Computed values

At the harmonic transition-state theory on r²SCAN+rVV10//rev-vdW-DF2 level, the elementary step HCN* + * → CH* + N* on Ru(0001) (remark: the same calculation in rev-vdW-DF2 missed its lab check on barriers) shows a log10(k_1/s⁻¹), forward step, T = 200 °C of 6.1, a log10(k_1/s⁻¹), forward step, T = 300 °C of 7.3, a log10(k_1/s⁻¹), forward step, T = 400 °C of 8.2, a log10 of the backward rate constant in site⁻¹ s⁻¹ at 300 °C and unit coverages of -3.3 and a log10 of the reactive sticking coefficient at 300 °C of 0.0.